Computed values

At the HSE06 on r2SCAN geometries level, an In atom (bonded to 5 O; to 6 O without the defect; 2.12 Å from the defect) at an O vacancy (charge +2; the missing O was bonded to 2 In and 1 Ga; nearest metals In at 2.1 Å, In at 2.5 Å, Ga at 2.6 Å, Ga at 3.2 Å and Zn at 3.6 Å) in amorphous InGaZnO4 of low density (5.53 g/cm³) (remark: such values missed their lab check, which had only other elements; a learned potential made the glass; includes a lasting rearrangement of the glass; the sign means little, as η is near 1) shows a quadrupole coupling C_Q of ¹¹⁵In of 264 MHz.